Compound	Symmetry	Theory	Plasma energy [eV]	rms Fermi velocity ⟨v_F²⟩^(1/2) [×10⁵ m/s]	ρ0 × λ [×10⁻¹⁶ Ω m²]	Minimum plasma energy ħω_p [eV]	ωp,max [eV]	Product of bulk resistivity and mean free path (ρ0λ) along the optimal axis [×10⁻¹⁶ Ω m²]
Fe3 Sc1 Zr2	P4/mmm, No. 123	DFT (r2SCAN)	3.07	2.34	14.7	1.52	3.60	10.7
Ir1 Mg1 Ni14	Amm2, No. 38	DFT (r2SCAN)	4.16	2.55	9.57	3.82	4.41	8.19
Au3 Bi1 La1	Cmcm, No. 63	DFT (r2SCAN)	4.56	6.40	16.5	2.62	5.29	11.8
Al5 Rh2 Y1	Immm, No. 71	DFT (r2SCAN)	4.77	5.78	13.6	4.03	5.33	11.0
Ag1 Al1 Ga2 Y1	I-4m2, No. 119	DFT (r2SCAN)	4.27	8.32	23.5	3.31	4.68	20.8
Al2 Ba1 Mg1 Sn1	Imm2, No. 44	DFT (r2SCAN)	2.41	4.78	43.9	1.95	2.72	37.8
Ce1 Ru1 Si2	P21/m, No. 11	DFT (r2SCAN)	1.81	2.03	34.2	1.63	1.98	31.7
B1 Co1 N1 Zr1	P4/nmm, No. 129	DFT (r2SCAN)	4.30	3.48	10.2	4.25	4.32	9.97